crystal, space group, functional, calculated energy band gap [eV]
AgCd2InSe4, "I-42m, no. 121", B3PW91, 1.43
Sr2MnZnO2Se2, "Cm, no. 8", DFT-r2SCAN, 1.95